DFT results

The band of the Si-O stretch of OH bonded to Si (mixed with the bend of OH bonded to Si; motion of the slab's own bonds; the lower in wavenumber of 2 such; 2 modes per cell) at the reacting site before the step O-H* + Ir(MeCp)(chd) → O-Ir(chd)* + MeCpH (chd = 1,3-cyclohexadiene) on low-cristobalite SiO2(101) (single-silanol coverage: 4.9 nm⁻²) (cell area 1.6 nm²) was studied in r²SCAN+rVV10 (remark: such values missed their lab check in r2SCAN+rVV10), where its harmonic wave number of the lowest-energy mode in the band equals 894 1/cm, its harmonic vibrational frequency of the band's highest mode equals 912 1/cm, its harmonic frequency (E ⊥ surface) equals 909 1/cm and its harmonic frequency ω as probed by a surface-parallel IR field equals 901 1/cm.
Within r²SCAN+rVV10, the band of the antisymmetric deformation of CH3 bonded to Al (4 modes per cell) at the reacting site after the step O-SiMe3* + AlMe3 → O-AlMe2* + SiMe4 (earlier: SiMe3(NMe2) binds at O-H and loses NMe2 as HNMe2) on hydroxyl-covered (0001) face of alpha-Al2O3 with 15.3 bridged OH groups/nm² (cell area 1.4 nm²) (remark: such values missed their lab check in r2SCAN+rVV10; the product may have lower forms) is found to have a harmonic wave number of the lowest-energy mode in the band of 1455 1/cm and a harmonic vibrational frequency of the band's highest mode of 1471 1/cm.